Computed values

crystal & case & method & largest force drawing Mo back toward the surface [eV/Å] & upward shift of the molybdenum atom where the force is largest [angstrom] & polar emission angle as the Mo comes clear of the surface [°] & lateral kinetic energy of the Mo atom as it clears the surface [eV] & kinetic energy Ek of the slab as the molybdenum atom comes free of the surface [eV] & maximum atomic displacement in the slab as the Mo atom clears the surface [angstrom] \\
\hline
initially clean Mo(110) with 4.8 H atoms added per nm² & recoil ejection of Mo from the surface, kick along the outward normal to the Mo atom, which has 10 Mo-Mo and 2 Mo-H bonds to the surface and lies 1.10 Å below the highest atom, 0.84 nm² cell at 0 K, one trajectory after a recoil of 8.122 eV & r²SCAN molecular dynamics & 2.85 & 0.71 & 4 & 0.00 & 0.28 & 0.32 \\